Simulation summary

| Compound | Space group | System | Theory | Remark | Ionization energy [eV] |
|---|---|---|---|---|---|
| YCrS3 (1 2 1) surface | Pnma, No. 62 | S (out of 3 S) termination above 2 S (out of 3 S) and S, from the bulk band edges | HSE06 | - | 6.52 |
| AgZnPS4 | Pna21 | (010) surface, ending in ZnS over S, from the bulk band edges | r2SCAN | - | 6.34 |
| CuNbO3 (0 0 1) surface | P2_1/c, No. 14 | a half-occupied layer of Cu2O2 termination above 2 O, Nb, Nb, 2 O and Cu2O2, from the bulk band edges | HSE06 | - | 6.19 |
| HgCdTe2 (0 1 0) surface | Pmn2_1, No. 31 | a half-occupied layer of HgTe termination above CdTe, from the bulk band edges | r2SCAN+rVV10 | - | 5.53 |
| half-Heusler YPdBi (1 1 1) surface | F-43m, No. 216 | Y termination above Pd, from the bulk band edges | HSE06 | - | 3.12 |
| ZnBe2Se3 (1 0 1) surface | Cc, No. 9 | Se termination above ZnBe2Se, from the bulk band edges | HSE06 | - | 6.32 |
| Ba2In2O5 (0 1 0) surface | Pmm2, No. 25 | a half-occupied layer of InO2 termination above Ba, from the bulk band edges | HSE06 | - | 5.92 |
| Ba2InAlSe5 (1 3 0) surface | Cmc2_1, No. 36 | 2 Se termination above 2 Se, from the bulk band edges | r2SCAN+rVV10 | - | 5.60 |
| C8H12Li2N2O13 (0 1 0) surface | P2_1/m, No. 11 | 2 H termination above C2HO2, from the bulk band edges | r2SCAN+rVV10 | - | 8.38 |
| Ba3P3N7 (1 0 0) surface | P2/c, No. 13 | a half-occupied layer of Ba termination above N, from the bulk band edges | r2SCAN | - | 2.66 |
| CuGaTeS | Cc | (010) surface, ending in Cu over TeS, from the bulk band edges | HSE06 | - | 5.56 |
| RbVBr3 | P63cm | (10-10) surface, ending in half a plane of Br over RbVBr, from the bulk band edges | r2SCAN+U+rVV10 | - | 5.74 |
| Cu2GaAlS4 (1 0 1) surface | I-4, No. 82 | Cu termination above S, Cu, S and Al, from the bulk band edges | HSE06 | - | 6.04 |
| Mg3Hg2Se5 (1 0 0) surface | I-4m2, No. 119 | Mg3Hg2Se5 termination above Mg3Hg2Se5, from the bulk band edges | HSE06 | - | 6.11 |
| C12H6Li2O4 | P21/c | (111) surface, ending in O (out of HC3O) over 2 H, HC3 (out of HC3O) and H, from the bulk band edges | HSE06 | - | 6.61 |
| CaMgMnF6 (10-12) surface | P-31c, No. 163 | F termination above F and F, from the bulk band edges | r2SCAN+U | - | 7.11 |
| PbZr3O8 | I-42m | (001) surface, ending in 2 O over PbZr, from the bulk band edges | r2SCAN | - | 7.57 |
| FeAl2 | Fddd | (010) surface, ending in Al over Fe, from the bulk band edges | r2SCAN | - | 4.91 |
| BaSr2GaO4F (1 0 1) surface | I4/mcm, No. 140 | a half-occupied layer of O2F termination above Sr, from the bulk band edges | r2SCAN | - | 5.53 |
| Mg2Al4Si5O18 | Cccm | (110) surface, ending in half a plane of Al2Si2 over 4 O, from the bulk band edges | r2SCAN | - | 7.48 |
| MgHgSi2As4 (0 0 1) surface | I-4, No. 82 | a half-occupied layer of As termination above MgSi, from the bulk band edges | r2SCAN | - | 5.52 |
| Dy2Mo2O7 (1 0 0) surface | I4_1/a, No. 88 | a half-occupied layer of O termination above a half-occupied layer of DyMo, a half-occupied layer of O and DyMoO3, from the bulk band edges | HSE06 | 4f levels left out | 4.10 |
| CuCd2GaSe4 (1 0 1) surface | I-42m, No. 121 | a half-occupied layer of Cu termination above Se, from the bulk band edges | HSE06 | - | 5.84 |
| BaCa2Te3 | P-3m1 | (10-11) surface, ending in half a plane of Ba over Te, from the bulk band edges | r2SCAN+rVV10 | - | 4.16 |